Calculated properties

| Compound | Symmetry | Method | Remark | Mixing energy relative to NaSnF₂Br and NaGeF₂Br in the P21/m structure [meV/atom] |
|---|---|---|---|---|
| Na₂SnGeF₄Br₂ | #6 | rSCAN | doubtful: it includes the strain energy of another functional's geometry | 2.695 |